[r²SCAN+rVV10] amorphous SiO2 slab bearing 4.1 OH per square nanometer of surface, band of the O-H stretch of hydrogen-bonded OH bonded to Si (the highest in wavenumber of 3 such; one mode per cell) at the reacting site before the step O-H* + (O)2Hf(NEtMe)2* → (O)3Hf(NEtMe)* + HNEtMe (earlier: Hf(NEtMe)4 binds at O-H and loses NEtMe as HNEtMe, then the grafted group loses NEtMe as HNEtMe to another O-H), in-plane cell area of 1.5 nm² (remark: such values missed their lab check in r2SCAN+rVV10; one small patch, and a learned potential made the glass): harmonic normal-mode frequency = 3639 cm-1, ν̃_harm with H replaced by ²H = 2654 cm-1